DFT results

- HfZr2N4 (space group Pnma), (101) surface: r²SCAN IP 5.35 eV
- MgB2C2 (space group I4/mcm), (001) surface: r²SCAN IP 2.96 eV
- scheelite-type LaAsO4(001) surface: r²SCAN IP 7.19 eV
- CdPo(110) surface (space group No. 216): r²SCAN IP 5.05 eV
- trigonal Rb2GeF6(0001) surface: r²SCAN IP 8.06 eV
- Na2Zn2S3(10-2) surface (space group No. 14): r²SCAN IP 4.87 eV
- Na2UTiO6(001) surface (space group No. 14): r²SCAN IP 5.48 eV
- GaMoO4(100) surface (space group No. 109): r2SCAN+U+rVV10 IP 6.11 eV
- NaBiTe2(10-14) surface (space group No. 166): r2SCAN+rVV10 IP 5.01 eV
- GaAsO4(011) surface (space group No. 20): r²SCAN IP 8.25 eV
- BaY2O4(001) surface (space group No. 62): r2SCAN+rVV10 IP 4.94 eV
- K3(SH)S(011) surface (space group No. 14): r2SCAN+rVV10 IP 2.90 eV
- AgGaTeS(010) surface (space group No. 9): r2SCAN+rVV10 IP 5.67 eV
- In4GeS4(111) surface (space group No. 205): r²SCAN IP 5.65 eV
- Ca2TaN3 (space group C2/c), (010) surface: r²SCAN IP 2.87 eV
- NaPO3NH3 (space group P63), (10-10) surface: r²SCAN IP 5.24 eV